Compound  Functional  Remark  n-SBH [eV]  p-SBH [eV]
tetragonal TaAs(001) contact on tetragonal ZrO2(001)  r2SCAN+rVV10 with HSE06 band edges  this method failed a lab check: a barrier's change between two metals on one substrate  0.807  4.89